Simulation summary

MgZnO₂ [Pmc2₁], C atom occupying a Mg lattice site, an ordered alloy by HSE (remark: this charge state isn't settled) -> distance between C and its nearest neighbor O in the +2 charge state 1.42 Å, C off-site displacement, q = +2 0.04 Å, distance between C and its nearest neighbor O in the 0 charge state 1.29 Å, C off-site displacement, q = 0 1.46 Å
β-gallium sesquioxide, C interstitial by HSE -> distance between C and its nearest neighbor O in the -1 charge state 1.31 Å, distance between C and its nearest neighbor O in the -2 charge state 1.39 Å